Simulation summary

Q: What does DFT (r2SCAN) give for a Ga atom (neighbours O at 1.83, 1.86, 1.88 and 1.89 Å; nearest metal Ga at 3.10 Å; 2.83 Å from the defect) at interstitial H (charge 0; as H on metal; nearest metals Zn at 1.8 Å, Ga at 2.5 Å, Ga at 2.6 Å, Ga at 2.8 Å and Zn at 2.9 Å) in InGaZnO4 (amorphous) (remark: a learned potential made the glass; the structure isn't a minimum in HSE06; this form is never the stable one in HSE06)?
A: The net s spin on the atom (in its PAW sphere) is -0.001 electrons, the net p spin on the atom (in its PAW sphere) is -0.002 electrons and the net d spin on the atom (in its PAW sphere) is 0.000 electrons.